Simulation summary

Task: estimate the LDA result for a substitutional Ga impurity at the In site (Ga<sub>In</sub>) in triclinic Sn<sub>3</sub>In<sub>2</sub>Mg<sub>3</sub> [#2] (1 of 8 replaced).
Answer: density of states within about 0.4 eV of the Fermi level 0.403 states/eV per atom

Task: estimate the HSE06 result for a neutral Mo-on-Nb antisite defect (Mo<sub>Nb</sub>) (next to 6 Nb and 2 W) in rhombohedral MoW<sub>3</sub>Nb<sub>3</sub>Ta [#160] (32-atom simulation cell).
Answer: density of states within about 0.4 eV of the Fermi level 0.598 states/eV per atom